## tetragonal Mo₃V₄Ti (space group P4/mmm)
r2SCAN results
volume: 14.5 Å³/atom

## trigonal UPaBaO₆ (space group P3̄1c)
r2SCAN results
volume: 18.4 Å³/atom

## tetragonal BiAg₂Mg₂ (space group P4/mbm)
r2SCAN results
volume: 21.1 Å³/atom

## tetragonal In₃AuMg₁₂ (space group P4/mmm)
r2SCAN results
volume: 21.3 Å³/atom